Calculated properties

crystal	case	method	remark	net atomic charge on the attacked C (Bader) [e]	atoms-in-molecules charge of the double bond's other C [e]	Bader charge on the Br atom of the molecule [e]	Bader charge on the transferred H atom [e]
a-C:H with 36 at.% H (modeled as C₉₆H₅₄)	reaction C=C + HBr → C(Br)-CH of one molecule with one C=C bond, at one 1.34 Å bond picked as typical, with the attacked C bonded to 1 H and 2 C, and the double bond's other C to 3 C at angles of 113° and 127° to the bond, in the product	r²SCAN+rVV10	the glass is a bond-switching model	0.00	0.00	-0.15	0.06